Simulation summary

BPSG with an atomic ratio B:P:Si = 3:2:14 (modeled as Si28B6P4O75), reaction Si-O + HCl → Si-Cl + H-O of one molecule with one Si-O bond, one bond selected for low E_TS, r = 1.61 Å, CN(attacked Si) = 4 O, CN(leaving O) = 2 Si, θ(Si–O–Si) = 140° by r2SCAN on r2SCAN+rVV10 geometries (remark: barely checked against measurements; the glass is a bond-switching model; probably about 0.2 eV too low, to judge by coupled cluster on molecules; the highest of 2 saddles; the attacked bond doesn't fully break) → ΔE‡ (relative to the separated gas molecule and glass) 1.29 eV, E_a (from the molecule's lowest state next to the bond) 0.99 eV
clean GaAs(001)-β2(2×4), reaction PH2C(CH3)3(g) → PHC(CH3)3* + H* (dissociative adsorption) at the two atoms of one dimer (bare As and bare As), dimer in the top layer, surface cell of 2.55 nm² by r2SCAN+rVV10 (remark: this method missed its lab check on barriers) → transition state energy with respect to the isolated reactants 0.41 eV, reverse activation energy from an intermediate 0.86 eV
a-SiC:H with 42 at.% H (modeled as Si40C44H60), reaction Si-Si + CH3OH → Si-OCH3 + H-Si of one molecule with one Si-Si bond, reaction at one typical bond 2.47 Å long, with 3 C and 1 Si around the attacked silicon and 3 C and 1 Si around the outgoing one, whose remaining bonds lie 94°, 119° and 126° from the reacting bond by PBE0-D3(BJ) on r2SCAN+rVV10 geometries (remark: barely checked against measurements; the glass is a bond-switching model; probably about 0.2 eV too low, to judge by coupled cluster on molecules) → ΔE‡ (relative to the separated gas molecule and glass) 2.82 eV, E_a (from the molecule's lowest state next to the bond) 1.00 eV
amorphous GeSe2, reaction Ge-Se + H2S → Ge-SH + H-Se of one molecule with one Ge-Se bond, at one 2.39 Å bond picked as typical, with the attacked Ge bonded to 4 Se, and the leaving Se to 2 Ge at an angle of 80° to the bond by rev-vdW-DF2 on r2SCAN+rVV10 geometries (remark: barely checked against measurements; a learned potential made the glass; probably about 0.2 eV too low, to judge by coupled cluster on molecules) → ΔE‡ (relative to the separated gas molecule and glass) 1.01 eV, E_a (from the molecule's lowest state next to the bond) 0.71 eV
hydrogenated amorphous silicon carbonitride (a-SiCN:H, 21 at.% H, Si46N32C26H28 cell), reaction Si-N + HCl → Si-Cl + H-N of one molecule with one Si-N bond, one representative scissile bond of 1.73 Å making angles of 121° and 122° at N, first shells: 2 N and 2 C around the attacked Si, 3 Si around the leaving N by r2SCAN+rVV10 (remark: barely checked against measurements; the glass is a bond-switching model; this glass's gap and easiest reactions may be those of defects; probably about 0.2 eV too low, to judge by coupled cluster on molecules; the attacked bond doesn't fully break) → ΔE‡ (relative to the separated gas molecule and glass) 1.98 eV, E_a (from the molecule's lowest state next to the bond) 1.00 eV
amorphous Ta3N5, reaction Ta-N + NH3 → Ta-NH2 + H-N of one molecule with one Ta-N bond, at one 1.97 Å bond picked for a low transition state, with the attacked Ta bonded to 5 N, and the leaving N to 3 Ta at angles of 100° and 135° to the bond by PBE0-D3(BJ) on r2SCAN+rVV10 geometries (remark: barely checked against measurements; a learned potential made the glass; other bonds change too; probably about 0.2 eV too low, to judge by coupled cluster on molecules; the search is unsure in glasses with a metal; the attacked bond doesn't fully break) → ΔE‡ (relative to the separated gas molecule and glass) 0.17 eV
organosilicate glass (SiCOH) with one methyl group to three Si (modelled as Si30C10O55H30), reaction Si-O + HBr → Si-Br + H-O of one molecule with one Si-O bond, at one 1.63 Å bond picked as typical, with the attacked Si bonded to 3 O and 1 C, and the leaving O to 2 Si at an angle of 144° to the bond by PBE0-D3(BJ) on r2SCAN+rVV10 geometries (remark: barely checked against measurements; the glass is a bond-switching model; probably about 0.2 eV too low, to judge by coupled cluster on molecules; the attacked bond doesn't fully break; a higher saddle may lie on the way) → ΔE‡ (relative to the separated gas molecule and glass) 1.51 eV, E_a (from the molecule's lowest state next to the bond) 1.49 eV
amorphous Si3N4 functionalized with NH2 (4.3/nm²) and NH (4.3/nm²), etch step (*N)3SiF + HCl(g) → (*N)2SiClF + *NH (HCl breaking the Si-N back bond), 1.16 nm² slab cell, reaction at the Si with starting bonds of 1.61 Å to F and 1.74, 1.74 and 1.75 Å to N, of which the 1.74 Å one is cleaved by HSE06-D3(BJ)//r2SCAN+rVV10 (remark: r2SCAN+rVV10 missed its lab check on barriers; a higher saddle may lie on the way; its edge-sharing tetrahedra may be unusually reactive; one patch of a glass that a learned potential made; one site of one small amorphous model; the saddle covers only a later part of the step; the surface is metastable, as it has a lower form) → barrier height relative to the separated reactants 1.25 eV
H-saturated Si(100)-(2×1) dimer surface, one H per dimer atom, reaction Si-H* + Co(iPr-amd)2 → Si-Co(iPr-amd)* + HiPr-amd (ligand exchange on a hydrogen-ended surface; iPr-amd = N,N'-diisopropylacetamidinato), 1.18 nm² surface cell by HSE06-D3(BJ)//r2SCAN+rVV10 (remark: not checked against measurements; a structure isn't fully relaxed; crowded by its periodic images) → transition state energy with respect to the isolated reactants -0.29 eV
vitreous TiSi2O6, reaction Si-O + NH3 → Si-NH2 + H-O of one molecule with one Si-O bond, lowest value found among bonds of this type by rev-vdW-DF2 on r2SCAN+rVV10 geometries (remark: barely checked against measurements; a learned potential made the glass; probably about 0.2 eV too low, to judge by coupled cluster on molecules; the search is unsure in glasses with a metal) → ΔE‡ (relative to the separated gas molecule and glass) -0.13 eV
amorphous Hf2Si2O5N2, reaction Hf-N + H2 → Hf-H + H-N of one molecule with one Hf-N bond, at one 2.41 Å bond picked as typical, with the attacked Hf bonded to 5 O and 3 N, and the leaving N to 2 Si and 2 Hf at angles of 90°, 97° and 129° to the bond by r2SCAN+rVV10 (remark: barely checked against measurements; a learned potential made the glass; other bonds change too; probably about 0.2 eV too low, to judge by coupled cluster on molecules; the search is unsure in glasses with a metal; the attacked bond doesn't fully break; the product is barely a minimum) → ΔE‡ (relative to the separated gas molecule and glass) 2.38 eV, E_a (from the molecule's lowest state next to the bond) 1.94 eV
sp²-hybridized amorphous BN, reaction B-N + HCl → B-Cl + H-N of one molecule with one B-N bond, lowest value found among bonds of this type by r2SCAN+rVV10 (remark: barely checked against measurements; the glass is a bond-switching model; probably about 0.2 eV too low, to judge by coupled cluster on molecules; the molecule may have easier ways to react) → ΔE‡ (relative to the separated gas molecule and glass) -0.54 eV
vitreous GeSe, reaction Ge-Se + CH3OH → Ge-OCH3 + H-Se of one molecule with one Ge-Se bond, attack on Ge bonded to 2 Se and 2 Ge at one representative 2.4 Å bond, leaving Se bonded to 2 Ge, 96° bond angle at that Se by r2SCAN on r2SCAN+rVV10 geometries (remark: barely checked against measurements; a learned potential made the glass; probably about 0.2 eV too low, to judge by coupled cluster on molecules) → ΔE‡ (relative to the separated gas molecule and glass) 2.76 eV, E_a (from the molecule's lowest state next to the bond) 3.10 eV
a-SiO2 (1 OH per 6 Si, Si36O75H6 supercell), reaction Si-O + H2S → Si-SH + H-O of one molecule with one Si-O bond, scission of a representative 1.61 Å bond, with 4 O around the attacked silicon and 2 Si subtending 156° at the leaving oxygen by r2SCAN+rVV10 (remark: barely checked against measurements; the glass is a bond-switching model; probably about 0.2 eV too low, to judge by coupled cluster on molecules) → ΔE‡ (relative to the separated gas molecule and glass) 2.25 eV, E_a (from the molecule's lowest state next to the bond) 2.47 eV
amorphous Al2SiO5, reaction Si-O + HCl → Si-Cl + H-O of one molecule with one Si-O bond, at one 1.63 Å bond picked as typical, with the attacked Si bonded to 4 O, and the leaving O to 2 Si at an angle of 137° to the bond by PBE0-D3(BJ) on r2SCAN+rVV10 geometries (remark: barely checked against measurements; a learned potential made the glass; other bonds change too; probably about 0.2 eV too low, to judge by coupled cluster on molecules; the search is unsure in glasses with a metal; includes a lasting rearrangement of the glass) → ΔE‡ (relative to the separated gas molecule and glass) 1.77 eV
amorphous Ta2O5, reaction Ta-O + HBr → Ta-Br + H-O of one molecule with one Ta-O bond, lowest found in a search over such bonds by rev-vdW-DF2 on r2SCAN+rVV10 geometries (remark: barely checked against measurements; a learned potential made the glass; probably about 0.2 eV too low, to judge by coupled cluster on molecules; the search is unsure in glasses with a metal; the molecule may have easier ways to react; the attacked bond doesn't fully break) → ΔE‡ (relative to the separated gas molecule and glass) 0.74 eV
vitreous Al3O3N, reaction Al-N + NH3 → Al-NH2 + H-N of one molecule with one Al-N bond, one representative site: d(Al–N) = 1.92 Å, attacked Al neighbors 2 O + 2 N, leaving N neighbors 4 Al, ∠Al–N–Al = 100°, 101°, 113° from this bond by rev-vdW-DF2 on r2SCAN+rVV10 geometries (remark: barely checked against measurements; a learned potential made the glass; other bonds change too; probably about 0.2 eV too low, to judge by coupled cluster on molecules; the search is unsure in glasses with a metal; includes a lasting rearrangement of the glass) → ΔE‡ (relative to the separated gas molecule and glass) 3.77 eV
densified amorphous SiO2, reaction Si-O + H2 → Si-H + H-O of one molecule with one Si-O bond, at one 1.65 Å bond picked for a low transition state, with the attacked Si bonded to 4 O, and the leaving O to 2 Si at an angle of 124° to the bond by r2SCAN on r2SCAN+rVV10 geometries (remark: barely checked against measurements; the glass is a bond-switching model; probably about 0.2 eV too low, to judge by coupled cluster on molecules) → ΔE‡ (relative to the separated gas molecule and glass) 1.90 eV, E_a (from the molecule's lowest state next to the bond) 1.45 eV
amorphous hydrogenated carbon (a-C:H) containing 36 at.% hydrogen (C96H54 model), reaction C=C + NH3 → C(NH2)-CH of one molecule with one C=C bond, at one 1.36 Å bond picked for a low transition state, with the attacked C bonded to 3 C, and the double bond's other C to 3 C at angles of 117° and 124° to the bond by rev-vdW-DF2 on r2SCAN+rVV10 geometries (remark: barely checked against measurements; the glass is a bond-switching model; probably about 0.2 eV too low, to judge by coupled cluster on molecules) → ΔE‡ (relative to the separated gas molecule and glass) 1.66 eV, E_a (from the molecule's lowest state next to the bond) 1.02 eV
amorphous Zn2SiO4, reaction Si-O + NH3 → Si-NH2 + H-O of one molecule with one Si-O bond, at one 1.63 Å bond picked as typical, with the attacked Si bonded to 4 O, and the leaving O to 1 Si and 2 Zn at angles of 124° and 129° to the bond by r2SCAN+rVV10 (remark: barely checked against measurements; a learned potential made the glass; other bonds change too; probably about 0.2 eV too low, to judge by coupled cluster on molecules; the search is unsure in glasses with a metal; the attacked bond doesn't fully break; counted from a lower form of the glass) → ΔE‡ (relative to the separated gas molecule and glass) 1.85 eV
vitreous La2Hf2O7, reaction La-O + NH3 → La-NH2 + H-O of one molecule with one La-O bond, d(La–O) = 2.41 Å, site selected for a low-lying TS and product, La attacked (6 O neighbours), O leaving (1 Hf + 2 La, at 86° and 117° to the bond) by PBE0-D3(BJ) on r2SCAN+rVV10 geometries (remark: barely checked against measurements; a learned potential made the glass; other bonds change too; probably about 0.2 eV too low, to judge by coupled cluster on molecules; the search is unsure in glasses with a metal; the energy may include a settling of the glass) → ΔE‡ (relative to the separated gas molecule and glass) 0.00 eV
vitreous Si2N2O, reaction Si-N + H2S → Si-SH + H-N of one molecule with one Si-N bond, one representative scissile bond of 1.69 Å making angles of 121° and 139° at N, first shells: 3 N and 1 O around the attacked Si, 3 Si around the leaving N by PBE0-D3(BJ) on r2SCAN+rVV10 geometries (remark: barely checked against measurements; a learned potential made the glass; other bonds change too; probably about 0.2 eV too low, to judge by coupled cluster on molecules; the attacked bond doesn't fully break) → ΔE‡ (relative to the separated gas molecule and glass) 3.03 eV, E_a (from the molecule's lowest state next to the bond) 0.59 eV
vitreous HfSiO4, reaction Hf-O + H2S → Hf-SH + H-O of one molecule with one Hf-O bond, averaged over 3 representative bonds by r2SCAN on r2SCAN+rVV10 geometries (remark: barely checked against measurements; a learned potential made the glass; probably about 0.2 eV too low, to judge by coupled cluster on molecules; the search is unsure in glasses with a metal; many such bonds gave no path; at some sites the attacked bond doesn't fully break; at some sites it includes a lasting rearrangement of the glass) → ΔE‡ (relative to the separated gas molecule and glass) 1.98 eV
vitreous LaAlO3, reaction La-O + H2 → La-H + H-O of one molecule with one La-O bond, single typical site, bond length 2.68 Å, first shell of target La: 6 O, of leaving O: 1 Al and 3 La, angles to the bond at O: 92°, 100°, 141° by r2SCAN+rVV10 (remark: barely checked against measurements; a learned potential made the glass; other bonds change too; probably about 0.2 eV too low, to judge by coupled cluster on molecules; the search is unsure in glasses with a metal; the attacked bond doesn't fully break) → ΔE‡ (relative to the separated gas molecule and glass) 1.99 eV, E_a (from the molecule's lowest state next to the bond) 1.12 eV